Calculated properties

When the loss of one H atom from adsorbed SiH2Br to the Mo(110) surface, leaving SiHBr* and H* is calculated with harmonic transition-state theory on RPBE//rev-vdW-DF2, the log10(kf/s⁻¹) at 200 °C is 12.7, the log10(kf/s⁻¹) at 300 °C is 12.9, the log10(kf/s⁻¹) at 400 °C is 13.0 and the log10(k_rev/s⁻¹) at 300 °C, per site at unit coverages is 8.3.

When the reaction Al(C2H5)Cl2* → AlCl2* + C2H5* on Al-terminated γ-TiAl(110) is calculated with harmonic transition-state theory on r2SCAN+rVV10//rev-vdW-DF2 (remark: the same calculation in rev-vdW-DF2 missed its lab check on barriers; only an estimate, as no saddle converged; the slab's lower magnetic state isn't used), the log10(kf/s⁻¹) at 200 °C is 7.9, the log10(kf/s⁻¹) at 300 °C is 8.6, the log10(kf/s⁻¹) at 400 °C is 9.1, the log10(k_rev/s⁻¹) at 300 °C, per site at unit coverages is 11.2 and the log10 of the reaction probability per incident gas molecule at 300 °C is 0.0.

When the reaction HF* → F* + H* on Ir(211) is calculated with harmonic transition-state theory on rev-vdW-DF2 (remark: this method missed its lab check on barriers), the log10(kf/s⁻¹) at 200 °C is 10.0, the log10(kf/s⁻¹) at 300 °C is 10.3, the log10(kf/s⁻¹) at 400 °C is 10.6, the log10(k_rev/s⁻¹) at 300 °C, per site at unit coverages is 3.6 and the log10 of the reaction probability per incident gas molecule at 300 °C is -1.4.

When the reaction SiBr* → Br* + Si* on Si-terminated hexagonal MoSi2(10-11) is calculated with harmonic transition-state theory on optB88-vdW//rev-vdW-DF2 (remark: the same calculation in rev-vdW-DF2 missed its lab check on barriers), the log10(kf/s⁻¹) at 200 °C is 6.6, the log10(kf/s⁻¹) at 300 °C is 7.6 and the log10(kf/s⁻¹) at 400 °C is 8.3.

When the reaction SiHCH3* → CH3* + SiH* on Si/Ti-terminated C54-TiSi2(131) (axes a < b < c) is calculated with harmonic transition-state theory on rev-vdW-DF2 (remark: this method missed its lab check on barriers), the log10(kf/s⁻¹) at 200 °C is 5.2, the log10(kf/s⁻¹) at 300 °C is 6.5, the log10(kf/s⁻¹) at 400 °C is 7.4 and the log10(k_rev/s⁻¹) at 300 °C, per site at unit coverages is 8.6.

When the reaction Mo(N(CH3)2)3N* → Mo(N(CH3)2)2N* + N(CH3)2* on Mo/N-terminated β-Mo2N(001) is calculated with harmonic transition-state theory on r2SCAN+rVV10//rev-vdW-DF2 (remark: the same calculation in rev-vdW-DF2 missed its lab check on barriers), the log10(kf/s⁻¹) at 200 °C is 5.9, the log10(kf/s⁻¹) at 300 °C is 7.2, the log10(kf/s⁻¹) at 400 °C is 8.1 and the log10(k_rev/s⁻¹) at 300 °C, per site at unit coverages is 5.8.

When the reaction SiHCH2CHCH2* → SiCH2CHCH2* + H* on Ni-terminated δ-Ni2Si(100) (axes b < a < c) is calculated with harmonic transition-state theory on RPBE//rev-vdW-DF2, the log10(kf/s⁻¹) at 200 °C is 11.8, the log10(kf/s⁻¹) at 300 °C is 12.2, the log10(kf/s⁻¹) at 400 °C is 12.4 and the log10(k_rev/s⁻¹) at 300 °C, per site at unit coverages is 10.5.

We ran harmonic transition-state theory on rev-vdW-DF2 on the reaction SiBr* + H* → HBr* + Si* on Si-terminated TaSi2(10-12) (remark: this method missed its lab check on barriers; the surface itself rearranges; an earlier saddle may be higher) and found that its base-10 logarithm of the per-site forward rate constant in s⁻¹ at 200 °C and unit coverages is -4.9, its base-10 logarithm of the per-site forward rate constant in s⁻¹ at 300 °C and unit coverages is -1.8, its base-10 logarithm of the per-site forward rate constant in s⁻¹ at 400 °C and unit coverages is 0.4 and its log10(k_rev/s⁻¹) at 300 °C, per site at unit coverages is 9.4.